First-principles data

Crystal & Space group & Theory & abs. cross section per particle volume (small sphere in water, 400–700 nm) [μm²/μm³] & abs. cross section per particle volume (small sphere in water, 700–1350 nm) [μm²/μm³] \\
\hline
Ti2Rh3Zn & P-3m1 & r2SCAN & 8.4 & 4.5 \\
Ni$_{2}$Ga & P$\bar{3}$m1 & r2SCAN & 26 & 5.4 \\
HfAgIn2 & P4/mmm & r2SCAN & 14 & 5.6 \\
HfFePt$_{2}$ & I4/mmm & r2SCAN & 11 & 4.8 \\
Ti$_{2}$VMo$_{5}$ & I4/mmm & r2SCAN & 11 & 4.0 \\
Y8Zn2In & C2/m & r2SCAN & 19 & 5.3 \\
SrPtAu11 & C2/m & r2SCAN & 22 & 4.7 \\
LaMg$_{2}$Cu$_{2}$ & I4/mmm & r2SCAN & 26 & 4.8 \\
Hf$_{3}$Cu$_{4}$Sn$_{4}$ & I$\bar{4}$2m & r2SCAN & 12 & 2.6 \\
HfCoPt$_{2}$ & I4/mmm & r2SCAN & 9.4 & 4.4 \\
Ca2PtAg & Fm-3m & r2SCAN & 31 & 6.6 \\
HfAgAu2 & Fm-3m & r2SCAN & 29 & 3.3 \\
Ba$_{2}$GaAsN & P2$_{1}$/m & r2SCAN+rVV10 & 11 & 7.6 \\
SrZnGa & C2/m & r2SCAN & 17 & 5.0 \\
CeAg3Br2Cl6 & C2/m & r2SCAN+rVV10 & 8.5 & 11 \\
La3Ni4 & Cmcm & r2SCAN & 14 & 4.6 \\